Computed values

Q: What does SevenNet-l3i5 (machine-learned potential) give for MnNi6Co (Amm2)?
A: The volume is 10.9 Å³/atom.